First-principles data

Formula, Space group, Case, Functional, Lattice parameter along the a axis [angstrom], Lattice parameter b [angstrom], Unit-cell edge length c [angstrom], Average bond length at the dopant site (4 nearest neighbors) [angstrom], Relative change in volume per atom [%]
orthorhombic Ca2Pt3CuAl4, #21, "Ga_Al (site 1 of 3), 1 in every 12 substituted", DFT-r2SCAN, 6.085, 6.098, 10.00, 2.547, 0.067